Calculated properties

According to HSE06-D3(BJ)//r²SCAN+rVV10 with a ωB97M-V cluster correction, the etch step (*NH)2(*O)SiF + HF(g) + HF(g) → (*NH)2SiF2 + *OH + HF(g) (HF breaking the Si-O back bond, with a second HF as the proton's relay; NH in place of two of the site's O neighbours) on α-cristobalite SiO2(101) with 4.9 single silanols per nm² (1.63 nm² cell) (remark: r2SCAN+rVV10 missed its lab check on barriers; a higher saddle may lie on the way; the saddle covers only a later part of the step) has a reaction barrier measured from the adsorbed initial state of 2.08 eV and an energy of the transition state with respect to the infinitely separated reactants of 0.76 eV.

At the RPBE//r²SCAN+rVV10 level, the reaction SiCl3* + H* → SiCl2* + HCl(g) (elimination from an adsorbed fragment; the group's Cl leaves with the other site's H, and its Si atom bonds to that site) at the two atoms of one dimer (Ge-SiCl3 and Ge-H) on H/Ge(001)-(2×1), H-covered everywhere but the reaction site (2.56 nm² supercell) (remark: not checked against measurements) shows an activation energy E_a of 2.25 eV and a reverse activation barrier measured from the adsorbed final state of 0.57 eV.

According to HSE06-D3(BJ)//r²SCAN+rVV10 with a CCSD(T) cluster correction, the reaction N-SiH2(NHtBu)* + NH2 → N-SiH2(NH2)* + NHtBu (ligand's substitution by a radical; following N-H* + SiH2(NHtBu)2 → N-SiH2(NHtBu)* + tBuNH2; the grafted Si is bonded to one NH of the surface) on β-Si3N4(0001) with 6.0 NH2 and 6.0 NH per nm² (1.50 nm² cell) (remark: not checked against measurements; a barrierless path may exist) has a forward barrier from the beginning of the reaction path of 0.21 eV, an E_TS − E(separated reactants) of 0.01 eV, a reverse activation barrier measured from the adsorbed final state of 0.55 eV and an E_a,overall incl. desorption (largest energy increase from any state to a later one) of 0.37 eV.

At the RPBE//r²SCAN+rVV10 level, the reaction SiH2* → SiH* + H* (decomposition of an adsorbed fragment; the group's H moves to a surface Si atom that is two bonds from its site) bridging the two atoms of one dimer (Si and Si) on otherwise adsorbate-free Si(001)-2×1 at +1.5% in-plane strain (2.44 nm² supercell) (remark: r2SCAN+rVV10 missed its lab check on barriers; the path was followed in a higher electronic state) shows an activation energy E_a of 1.05 eV and a reverse activation barrier E_a(rev) of 0.86 eV.